DFT results

We ran AM05 on Cu2AsTe (P-6m2) and found that its mean atomic volume is 18 Å³ per atom.

When TiTaNb (P3m1) is calculated with GGA-PBEsol (remark: without LO-TO splitting), the highest optical phonon frequency at Γ is 171 cm-1.

We ran PET-OMat-S (machine-learned potential) on V3Ba2O9 (P21) (ε_[001] = +1.5%, uniaxial) (remark: without LO-TO splitting) and found that its highest optical phonon frequency at Γ is 886 cm-1.

When Ba4LiAg3P4 (Imm2) is calculated with SCAN0 (remark: doubtful: it includes the strain energy of another functional's geometry), the ΔE_mix vs. P63/mmc BaAgP and P63/mmc BaLiP is -0.998 meV atom⁻¹.